Relaxed structures from a DFT study of cleavage through a sheet of Ti on Co sites in the (111) plane of CoSi2 (Fm-3m); fluorite-type structure, 2.05 Ti per nm² or 1 per 4 primitive cells of the plane, neutral cell, cut between atomic planes 1.53 Å apart, with Si outermost on both sides

They can include metastable forms, forms that only their symmetry keeps from distorting, and reference structures, such as a clean host or a free molecule. Many lattices were held, and may come from another functional. Learned potentials proposed many of the starting structures, and made any amorphous part.

A slab (15 Co, 32 Si and 1 Ti atoms), relaxed in r2SCAN with the first 16 atoms held:
48
Lattice="7.5133 0 0 3.7567 6.5068 0 0 0 23.2" pbc="T T F"
Co 3.757 2.168 10.084
Co 7.513 2.168 10.084
Co 5.635 5.421 10.084
Co 9.392 5.421 10.084
Si 1.878 3.252 10.851
Si 5.635 3.252 10.851
Si 3.757 6.506 10.851
Si 7.513 6.506 10.851
Si 3.757 2.168 12.385
Si 7.513 2.168 12.385
Si 5.635 5.421 12.385
Si 9.392 5.421 12.385
Co 1.878 3.252 13.151
Co 5.635 3.252 13.151
Co 3.757 6.506 13.151
Co 7.513 6.506 13.151
Si 5.637 3.252 6.376
Si 9.391 3.254 6.376
Si 3.757 6.506 6.367
Si 7.512 6.505 6.376
Co 1.879 1.083 7.02
Co 5.635 1.084 7.02
Co 3.756 4.337 7.02
Co 7.513 4.337 7.038
Si 3.757 2.168 7.787
Si 7.513 2.167 7.784
Si 5.634 5.423 7.784
Si 9.393 5.421 7.784
Si 1.878 1.082 9.316
Si 5.636 1.084 9.316
Si 3.755 4.338 9.316
Si 7.513 4.337 9.331
Si 1.899 1.034 13.872
Si 5.667 1.126 13.872
Si 3.704 4.344 13.872
Si 7.513 4.337 13.992
Si 4.041 0.037 15.41
Si 1.769 2.987 15.41
Si 5.46 3.48 15.41
Si 3.757 6.506 15.409
Co 2.074 0.736 16.179
Co 5.839 1.427 16.179
Co 3.358 4.342 16.179
Si 3.757 2.168 16.75
Ti 7.513 4.337 16.717
Si 7.862 1.848 17.035
Si 5.183 5.28 17.035
Si 9.495 5.883 17.035

A periodic cell of the crystal with a sheet of the guest (Co15TiSi32), relaxed in r2SCAN with its height free:
{"group": "R-3m", "cell": {"a": 7.513, "c": 37.412}, "sites": [["Co", "3b", 0, 0, 0.5], ["Co", "6c", 0, 0, 0.2496], ["Co", "9d", 0, 0.5, 0.5], ["Co", "9e", 0, 0.5, 0], ["Co", "18h", 0.0029, 0.5014, 0.249], ["Si", "6c", 0, 0, 0.068], ["Si", "6c", 0, 0, 0.1876], ["Si", "6c", 0, 0, 0.311], ["Si", "6c", 0, 0, 0.4389], ["Si", "18h", 0.0001, 0.5001, 0.8129], ["Si", "18h", 0.0016, 0.5008, 0.4388], ["Si", "18h", 0.0034, 0.5017, 0.9364], ["Si", "18h", 0.0285, 0.5142, 0.3095], ["Ti", "3a", 0, 0, 0]]}

A periodic cell of the crystal with a sheet of the guest (15 Co, 32 Si and 1 Ti atoms), relaxed in r2SCAN with its height free:
48
Lattice="7.5133 0 0 3.7567 6.5068 0 -3.7567 -2.1689 12.3871" pbc="T T T"
Si 3.634 -0.032 0.8
Si 5.665 3.133 0.844
Si 1.888 3.345 0.757
Si -0.197 -0.016 0.972
Co 1.721 1.118 1.375
Co 3.778 4.312 1.528
Co 7.49 4.307 1.536
Co 5.457 1.026 1.688
Si 3.617 2.158 2.332
Si 5.612 5.442 2.304
Si 7.404 2.146 2.37
Si 9.355 5.357 2.398
Si 1.786 1.105 3.798
Si 5.554 1.08 3.949
Si 3.716 4.346 3.859
Si 7.465 4.339 3.865
Co 3.635 2.183 4.631
Co 7.449 2.177 4.642
Co 5.599 5.464 4.585
Co 9.358 5.393 4.681
Si 5.554 3.277 5.336
Si -0.046 0.012 5.41
Si 3.715 0.011 5.396
Si 1.787 3.25 5.479
Si 1.856 -1.005 6.873
Si -0.1 2.21 6.918
Si 3.634 2.209 6.935
Si -1.899 -1.095 6.966
Co 5.479 3.339 7.605
Co -0.02 0.037 7.733
Co 3.783 0.056 7.706
Co 1.733 3.233 7.896
Si 7.343 4.396 8.347
Si 5.662 1.214 8.423
Si 1.896 1.001 8.505
Si 3.641 4.379 8.479
Si 5.501 3.455 9.899
Si 0.125 -0.006 10.022
Si 4.116 0.174 9.978
Si 2.053 2.847 10.108
Co 5.924 1.435 10.76
Co 3.562 4.332 10.834
Co 2.172 0.715 10.888
Ti 7.695 4.324 10.868
Si -1.702 -0.684 11.548
Si 3.877 2.155 11.626
Si 0.368 1.943 11.651
Si 1.738 -1.288 11.776
